Simulation summary

When the (110) surface of monoclinic Pb$_3$S$_2$Br$_2$ [C2/m] (8.0 Å thin film) is calculated with DFT-r2SCAN, the ionization energy is 5.8 eV.